{"formula": "Zr2Al2O7 in non-crystalline form", "case": "reaction Zr-O + H2 → Zr-H + H-O of one molecule with one Zr-O bond, d(Zr–O) = 2.21 Å, chosen as typical, attacked ZrO_7 site, leaving O coordinated by 2 Al and 1 Zr (97°, 139° to the bond), molecule beside the bond, unreacted", "xc": "r2SCAN+rVV10", "remark": "a learned potential made the glass", "Bader charge of the attacked Zr [e]": 2.68, "Bader charge of the leaving O [e]": -1.57, "Bader charge of the molecule's attacking H [e]": -0.06, "Bader charge of the transferred H [e]": 0.00}
{"formula": "CH2C(CH)N* on Al/Cu-terminated θ-CuAl2(101)", "xc": "rev-vdW-DF2", "shortest bond from adsorbate C to surface Cu [Å]": 1.99, "shortest bond from adsorbate C to surface Al [Å]": 2.10, "shortest bond from adsorbate N to surface Al [Å]": 1.91, "C-H bond length within the adsorbate [Å]": 1.10, "longest C-C bond length within the adsorbate [Å]": 1.45, "C-N bond length within the adsorbate [Å]": 1.40}
{"formula": "Ga on Zr's site in amorphous Zr41Si11N48", "case": "mean over sites", "xc": "PBEsol on r2SCAN geometries", "remark": "not checked against measurements; a learned potential made the glass", "substitution energy (against bulk Ga and bulk Zr) [eV]": 3.22}
{"formula": "Zr_Zn at the 180° (21-30) domain wall in wurtzite ZnO", "case": "stepped IDB* (a kink each 2½ cells), propagating through movement of those kinks, net defect charge +2, one defect in each 89 Å² of wall", "xc": "r2SCAN on r2SCAN+rVV10 geometries", "remark": "not checked against measurements", "barrier for the same area of wall without the defect [eV]": 0.486}